Computed values

* a single W adatom on Ru(0001) with Ag in a quarter of its top layer: r2SCAN+rVV10 (remark: this method missed its lab check on metal adatoms; the slab's magnetism may be an artefact; the added element's arrangement is assumed) energy change on adsorbing an isolated atom on the surface (negative if bound) -7.152 eV
* Ga_1 on Cu(100): r2SCAN+rVV10 (remark: this method missed its lab check on metal adatoms) energy change on adsorbing an isolated atom on the surface (negative if bound) -3.416 eV